Computed values

We ran ωB97M-V/SMD//B3LYP-D4 on the second transition state in the aqueous cleavage of the Si-O bond of SiH2(SiH3)-OH (a cluster model of silicon) by water (helped by H3PO4) (3 further explicit waters, etchant at 1 mol/L, associative path; at this point: Si-O breaks and H transfer) and found that its Wiberg bond order (WBO) of the silicon–oxygen bond to the leaving group is 0.09, its IAO charge on the central Si atom is 0.81 e and its IAO partial charge of the leaving oxygen atom is -0.79 e.
We ran optB88-vdW//rev-vdW-DF2 on the reaction Ru(acac)2(CO)2* + O* → Ru(acac)2(CO)* + CO2* on Ru(10-15) precovered with 5.9 O per nm² (1.69 nm² cell, acac: acetylacetonate) (remark: the same calculation in rev-vdW-DF2 missed its lab check on clean surfaces' barriers; the layer rearranges into a higher form than its reference, and a lower one may exist; the search may have missed a lower arrangement of the layer; the barrier may be too low, as DFT didn't follow the whole path; DFT didn't follow the whole path) and found that its E_act vs. separately adsorbed reactants is 1.67 eV.
When the etch step (*N)2(*NH)SiCl + HF(g) + H2O(g) → (*N)2SiClF···*NH2 + H2O(g) (HF adding across the Si-N back bond (to *NH), with H2O as the proton's relay) on β-Si₃N₄(0001) slab capped with 6.0 NH₂/nm² and 6.0 NH/nm² (periodic slab with a lateral area of 1.50 nm²) is calculated with r2SCAN+rVV10 (remark: other bonds change too), the zero-point energy correction to the reaction energy from separated reactants to separated products is 0.12 eV.
When an O atom (bonded to C and Si, and to Ti of the surface; O-C 1.42 Å, O-Si 1.78 Å, O-surface Ti 2.10 Å; one of 2 alike) of intact adsorbed Si(OEt)4 on clean TiN(100) (coverage = 0.86/nm2) is calculated with r2SCAN ΔSCF on r2SCAN+rVV10 geometries (remark: not checked against measurements), the initial-state part of the O 1s shift (relative to O bonded to C and Si in gaseous Si(OEt)4, after adding the adsorbate-free surface's work function) is 0.34 eV.